Simulation summary

Task: estimate the hybrid DFT (HSE06) result for the (10-10) surface of Ag5Se [P-62m] (13.1 Å film) (remark: doubtful: it includes the strain energy of another functional's geometry).
Answer: surface energy per unit area 0.51 J/m2